Hf5Te8 in C2/m by r2SCAN+rVV10 => electronic density of states at the Fermi level N(EF) 0.40 per eV per atom
La2YPt4Ga3 in P-4m2 by r²SCAN => electronic density of states at the Fermi level N(EF) 0.58 per eV per atom
Mn3Fe9Co in P1 by r²SCAN => electronic density of states at the Fermi level N(EF) 0.64 per eV per atom
Co6Ni5Ir in Cmmm by r²SCAN => electronic density of states at the Fermi level N(EF) 0.78 per eV per atom